| compound | space group | case | method | remark | result |
|---|---|---|---|---|---|
| amorphous HfO2 between Ti3AlC(001) electrodes | - | added C atom (bonded to 3 Ti at 2.07 to 2.22 Å, 2 Al at 2.11 to 2.17 Å and 1 Hf at 2.30 Å; 0.4 Å outside the electrode's outer plane) at C on O's site (0.4 Å outside the electrode's outer plane) in a stack | r2SCAN | one small model of the interface; includes a wider rearrangement of the stack; atoms move off their sites; the stack's own moments are left out | ground-state atoms-in-molecules (AIM) charge on C -2.58 e |
| cubic indium oxide | - | Li dopant on an In site ($\mathrm{Li_{In}}$), C2-symmetric In site, charge +1, 1 unpaired electron | r2SCAN | - | separation between the lithium atom and each of its 2 nearest oxygen atoms 2.01 Å; interatomic distance r(Li–O) to the 3rd through 4th closest O atoms 2.16 Å; Li–O distance (5th to 6th nearest O atoms) 2.28 Å |
| O atom adsorbed on Ir(211) at an O precoverage of 5.5 nm⁻² | - | 1.82 nm² cell | optB88-vdW//rev-vdW-DF2 | the same calculation in rev-vdW-DF2 missed its lab check on clean surfaces; the search may have missed a lower arrangement of the layer | E$_{f}$ (vs. H$_{2}$O(g), H$_{2}$(g)) 0.79 eV |
| gaseous LiCl | - | name: lithium chloride | binary-encounter-Bethe (BEB) theory on G0W0 levels//ωB97X-D3(BJ) | not checked against measurements | 10 eV total electron ionisation (EI) cross-section 0.0242 Å²; 12 eV total electron ionisation (EI) cross-section 0.891 Å²; 15 eV total electron ionisation (EI) cross-section 2.22 Å²; 20 eV total electron ionisation (EI) cross-section 3.81 Å²; 30 eV total electron ionisation (EI) cross-section 5.53 Å²; 50 eV total electron ionisation (EI) cross-section 6.46 Å² |
| BiSbTe$_{3}$ | P2/m | Ni dopant on a Bi site ($\mathrm{Ni_{Bi}}$), an ordered alloy | HSE06 | - | Ni–Te nearest-neighbour bond length for charge -1 2.76 Å; off-center displacement of Ni (charge state -1) 0.21 Å; Ni–Te nearest-neighbour bond length for charge -2 2.54 Å; off-center displacement of Ni (charge state -2) 0.84 Å |
| second transition state in the aqueous cleavage of the Si-N bond of Si(NH2)3-N(SiH3)2 (a cluster model of silicon nitride) by water (helped by acetic acid) | - | 3 further explicit waters, etchant at 1 mol/L, associative path; at this point: H transfer | B3LYP-D4/C-PCM | - | r(Si–N_leaving) 1.768 Å; imaginary frequency (absolute value) 717 cm-1 |
| 4H-silicon carbide | - | F-vacancy pair ($\mathrm{F_{C}}$–$\mathrm{Va_{Si}}$), 4H polytype, charge -2, C1 but nearly Cs symmetry, atom: the defect's F, with 1 Si as neighbours | r2SCAN | - | largest principal self-force constant with all other atoms frozen 26.4 eV/Å²; second-largest eigenvalue of the single-atom Hessian (all other atoms frozen) 5.40 eV/Å²; self-force constant along the softest principal axis with the rest of the lattice frozen 4.20 eV/Å² |
| amorphous mixed oxide of indium, gallium and zinc in the atomic proportions 10:1:1 | - | O atom (bonded to 3 In at 2.11 to 2.27 Å), defect-free, quenched sample 7 | r2SCAN | such values missed their lab check; a learned potential made the glass | nuclear quadrupole coupling constant C_Q of ¹⁷O -3.14 MHz; η (EFG) 0.89 |